First-principles data

[r2SCAN+rVV10] trigonal H6Na2O6Zr [P-3, no. 147]: rigidity modulus = 23 GPa, elastic modulus (E) = 57 GPa
[DFT-r2SCAN] LaGaBiSb [C2221]: rigidity modulus = 35 GPa, elastic modulus (E) = 88 GPa
[r2SCAN+rVV10] Cu2SiTe2Se [Imm2]: rigidity modulus = 28 GPa, elastic modulus (E) = 73 GPa
[DFT-PBEsol] orthorhombic CaIn4Ni [Cmcm, no. 63]: rigidity modulus = 32 GPa, elastic modulus (E) = 83 GPa